Task: estimate the DFT-LDA result for cubic lithium indium silicide (LiInSi) [#216] (remark: doubtful: the gap is so narrow that the bands may be crossed or inverted).
Answer: calculated band gap 0.06 eV

Q: What does vdW-DF give for NiCoSi2 [P4/mmm]?
A: The density of states within about 0.2 eV of the Fermi level is 0.617 states/eV per atom and the mean Fermi velocity is 3.793 10⁵ m/s.